Simulation summary

## a 3-atom Al cluster on bare Ge(100), with buckled dimers (p(2×2)), lowest flat-lying form
r²SCAN+rVV10 results
remark: may include a change of the surface itself
shortest Al-Al distance within the cluster: 2.71 Å
shortest distance to a surface Ge atom: 2.52 Å
net Bader charge on the cluster: 2.98 e
net Hirshfeld spin moment on the cluster: 0.0 μB
adhesion energy against the free cluster frozen in this shape (positive if bound): 7.46 eV

## a 4-atom Al cluster on Ru(0001), with a full layer of H in fcc hollows, lowest flat-lying form
r²SCAN+rVV10 results
shortest Al-Al distance within the cluster: 2.66 Å
shortest distance to a surface H atom: 2.03 Å
net Bader charge on the cluster: 4.50 e
net Hirshfeld spin moment on the cluster: 0.0 μB
adhesion energy against the free cluster frozen in this shape (positive if bound): 7.62 eV

## 2-atom Al cluster on H-passivated Si(111) with one H per surface Si atom, most favorable lying-down configuration
r²SCAN+rVV10 results
shortest Al-Al distance within the cluster: 2.67 Å
shortest distance to a surface H atom: 2.12 Å
net Bader charge on the cluster: 0.96 e
net Hirshfeld spin moment on the cluster: 0.4 μB
adhesion energy against the free cluster frozen in this shape (positive if bound): 1.02 eV

## Al5/4H-SiC(0001):H (one H on each top-layer Si), lowest-energy non-flat-lying structure
r²SCAN+rVV10 results
shortest Al-Al distance within the cluster: 2.48 Å
shortest distance to a surface H atom: 2.60 Å
net Hirshfeld spin moment on the cluster: 0.8 μB
adhesion energy against the free cluster frozen in this shape (positive if bound): 0.58 eV

## a 6-atom Al cluster on Mo(110), lowest heaped or upright form
r²SCAN+rVV10 results
shortest Al-Al distance within the cluster: 2.56 Å
shortest distance to a surface Mo atom: 2.52 Å
net Hirshfeld spin moment on the cluster: 0.0 μB
adhesion energy against the free cluster frozen in this shape (positive if bound): 15.47 eV

## Al 5-atom cluster on the bare (001) face of tetragonal W2N (β-Mo2N-type), most favorable lying-down configuration
DFT-PBEsol results
remark: the surface is metastable, as it has a lower form
shortest Al-Al distance within the cluster: 2.96 Å
shortest distance to a surface N atom: 1.94 Å
net Bader charge on the cluster: 3.91 e
net Hirshfeld spin moment on the cluster: 0.0 μB
adhesion energy against the free cluster frozen in this shape (positive if bound): 15.86 eV

## Al6 cluster adsorbed on clean MgO(100), most favorable lying-down configuration
r²SCAN+rVV10 results
shortest Al-Al distance within the cluster: 2.74 Å
shortest distance to a surface O atom: 1.96 Å
net Bader charge on the cluster: 0.58 e
net Hirshfeld spin moment on the cluster: 0.0 μB
adhesion energy against the free cluster frozen in this shape (positive if bound): 5.14 eV

## Al3 cluster adsorbed on clean ZrN(100), most favorable lying-down configuration
r²SCAN+rVV10 results
shortest Al-Al distance within the cluster: 3.01 Å
shortest distance to a surface N atom: 1.98 Å
net Bader charge on the cluster: 0.40 e
net Hirshfeld spin moment on the cluster: 0.0 μB
adhesion energy against the free cluster frozen in this shape (positive if bound): 8.10 eV